Calculated properties

β-Si3N4(0001) with 6.0 surface NH2 and 6.0 surface NH species per square nanometre, reaction N-H* + NiCp2 → N-Ni(C5H5)* + CpH (first ligand exchange), 1.50 nm² cell
functional: r2SCAN+rVV10
remark: not checked against measurements; a second program differs on some of this step's energies
reaction energy (from the separated reactants to the separated products): 1.00 eV
reaction energy (from the separated reactants to the adsorbed products, before desorption): 0.62 eV
desorption energy of the gaseous product: 0.38 eV

missing C atom near the SiO2/4H-SiC(1-100) interface, 2.1 Å into the 4H-SiC from interface 2, at a site bonded to 4 Si, Fermi level at the VBM of 4H-SiC, against graphite
functional: HSE06
remark: one site in one model; the defect moves or rebonds away from this site; not checked against measurements
formation energy (charge +2): 0.76 eV
formation energy (charge +1): 2.43 eV